Simulation summary

The (100) face of Zr6PdIn (I4/mmm, #139) (8.8 Å thin film) was studied in HSE06, where its density of states N(E) averaged over approximately EF ± 0.2 eV equals 0.782 states/eV per atom.